DFT results

With LDA, we obtain for FeNbSe4 (P2/m) a magnetic moment of 0.13 μB per atom.
With PBEsol, we obtain for Sn2Si3C4Ge (Cm) (remark: doubtful: it relaxed to a cell whose proportions differ from the given one's by over 8%) a volume of 14.3 Å³ per atom.